Simulation summary

formula & system & method & volume per cation at the transition state [Å³] & calculated energy gap (at the transition state) [eV] \\
\hline
La- and Mo-codoped o-Hf0.5Zr0.5O2 (Pca2₁), La at 12.5% and Mo at 6.25% of the cation sublattice & fully relaxed, one Hf13Zr13La4Mo2O64 SQS, uniform shift-across (SA) switching path through Pbcm, O passing through the cation planes & r2SCAN+rVV10 & 34.32 & 1.7 \\